DFT results

Al3CuGe2Y3 in P31m, neutral antisite aluminum on the germanium sublattice, 27-atom supercell, referenced to the pure elements / DFT (PBEsol) / formation energy E_f: 1.01 eV
TaWSe4 in Pmma, neutral Se vacancy (next to 2 Ta and 1 W), 24-atom cell, from the pure elements / DFT (r2SCAN) (remark: doubtful: it includes the strain energy of another functional's geometry) / formation energy E_f: 2.67 eV
Hf3MgN4 in Pm-3m, neutral vacancy on the nitrogen sublattice (next to 4 Hf and 2 Mg), 32-atom supercell, referenced to the pure elements / OFR2 / formation energy E_f: 4.44 eV
ordered Mg1.5Zn0.5ScAu in P-4m2, neutral vacancy on the scandium sublattice, 32-atom supercell, referenced to the pure elements / hybrid DFT (HSE06) (remark: doubtful: it includes the strain energy of another functional's geometry) / formation energy E_f: 0.89 eV
Ga3La2NiPt4 in P-4m2, neutral antisite nickel on the platinum sublattice (site 3 of 3), 30-atom supercell, referenced to the pure elements / DFT (r2SCAN) / formation energy E_f: 1.21 eV
double perovskite CoNbO6Sr2 in Fm-3m, neutral antisite strontium on the niobium sublattice, 40-atom supercell, referenced to the pure elements / mBEEF (remark: doubtful: it includes the strain energy of another functional's geometry) / formation energy E_f: 9.27 eV
InGaAl5P7 in R3m, neutral P-on-Al antisite (site 3 of 5), 42-atom cell, from the pure elements / hybrid DFT (HSE06) (remark: doubtful: it includes the strain energy of another functional's geometry) / formation energy E_f: 3.62 eV
FePt4Ni3 in I4/mmm, neutral Pt-on-Fe antisite, 32-atom cell, from the pure elements / SOGGA (remark: doubtful: it includes the strain energy of another functional's geometry) / formation energy E_f: 0.62 eV
Br12NiSc7 in R-3, neutral vacancy on the scandium sublattice (next to 6 Br), 40-atom supercell, referenced to the pure elements / DFT (r2SCAN) / formation energy E_f: 1.21 eV
ZrRu2Sn in P4/mmm, neutral O interstitial, 32-atom cell, from the pure elements / DFT (r2SCAN) / formation energy E_f: -0.85 eV
C2Ga2Mo3Ti in P3m1, neutral antisite gallium on the molybdenum sublattice (site 3 of 3), 32-atom supercell, referenced to the pure elements / DFT-LDA (remark: doubtful: it includes the strain energy of another functional's geometry) / formation energy E_f: 2.50 eV
AuLaNi4 in P-6m2, neutral vacancy on the nickel sublattice (6-fold site), 36-atom supercell, referenced to the pure elements / DFT (r2SCAN) (remark: doubtful) / formation energy E_f: 0.95 eV
AsLaSSr in R3m, neutral antisite lanthanum on the strontium sublattice, 28-atom supercell, referenced to the pure elements / hybrid DFT (HSE06) (remark: doubtful: it includes the strain energy of another functional's geometry) / formation energy E_f: -0.41 eV
Li2MgMnF6 in R3, neutral Mg vacancy, 40-atom cell, from the pure elements / DFT (PBEsol) / formation energy E_f: 5.04 eV
BaCa3Al8 in Cm, neutral Al vacancy (site 1 of 6), 36-atom cell, from the pure elements / optPBE-vdW (remark: doubtful: it includes the strain energy of another functional's geometry) / formation energy E_f: 0.91 eV
LaNaS4Sr2 in P2/m, neutral antisite lanthanum on the strontium sublattice (site 2 of 2), 32-atom supercell, referenced to the pure elements / MACE-MPA-0 (machine-learned potential) / formation energy E_f: -0.46 eV
Al2As3Ga6N5 in P1, neutral vacancy on the nitrogen sublattice (site 1 of 5), 32-atom supercell, referenced to the pure elements / DFT (PBEsol) (remark: doubtful: it relaxed to a cell whose proportions differ from the given one's by over 8%) / formation energy E_f: 1.82 eV
InPt2SrZn in I-4m2, neutral antisite indium on the strontium sublattice, 25-atom supercell, referenced to the pure elements / DFT (PBEsol) / formation energy E_f: 1.88 eV
CuGd3S7Sn in P63, neutral vacancy on the sulfur sublattice (site 1 of 3), 24-atom supercell, referenced to the pure elements / hybrid DFT (HSE06) (remark: doubtful: it includes the strain energy of another functional's geometry) / formation energy E_f: 1.38 eV
Zn7SeTe6 in R3m, neutral Se-on-Te antisite (site 5 of 6), 42-atom cell, from the pure elements / DFT (PBEsol) / formation energy E_f: -0.44 eV
InOY2Zr in P4/mmm, neutral vacancy on the yttrium sublattice, 30-atom supercell, referenced to the pure elements / DFT (r2SCAN) / formation energy E_f: 1.26 eV
Cl6InNiRb in P312, neutral indium self-interstitial, 27-atom supercell, referenced to the pure elements / MACE-MPA-0 (machine-learned potential) / formation energy E_f: 0.23 eV
ScZrTi2P2 in I4mm, neutral Ti interstitial, 30-atom cell, from the pure elements / DFT (PBEsol) / formation energy E_f: 5.33 eV
Al2CuRh in Fm-3m, neutral antisite copper on the aluminum sublattice, 32-atom supercell, referenced to the pure elements / SevenNet-0 (machine-learned potential) / formation energy E_f: 0.52 eV
InScSe3Zn in Cmcm, neutral antisite indium on the zinc sublattice, 36-atom supercell, referenced to the pure elements / DFT-LDA / formation energy E_f: 1.48 eV
Ba3O9PbTi2 in Amm2, neutral antisite lead on the barium sublattice (site 1 of 2), 30-atom supercell, referenced to the pure elements / hybrid DFT (HSE06) (remark: doubtful: it includes the strain energy of another functional's geometry) / formation energy E_f: 4.47 eV
TaWO4 in Cm, neutral W-on-Ta antisite, 36-atom cell, from the pure elements / rVV10 / formation energy E_f: 1.04 eV
Ga2MoNi9 in P4/mmm, neutral antisite gallium on the molybdenum sublattice, 48-atom supercell, referenced to the pure elements / vdW-DF3-opt2 (remark: doubtful: it includes the strain energy of another functional's geometry) / formation energy E_f: -0.95 eV
Al2HfPd8 in Immm, neutral hafnium self-interstitial, 33-atom supercell, referenced to the pure elements / DFT (PBEsol) / formation energy E_f: -1.56 eV
Co2La3Sn7 in P2/m, neutral antisite tin on the cobalt sublattice, 24-atom supercell, referenced to the pure elements / DFT-LDA (remark: doubtful: it includes the strain energy of another functional's geometry) / formation energy E_f: 1.15 eV
Y3In3TiS8 in R-3m, neutral H interstitial, 30-atom cell, from the pure elements / r2SCAN+rVV10 / formation energy E_f: 1.11 eV
GaO2PS2 in P1, neutral antisite phosphorus on the gallium sublattice, 36-atom supercell, referenced to the pure elements / DFT (PBEsol) / formation energy E_f: 2.57 eV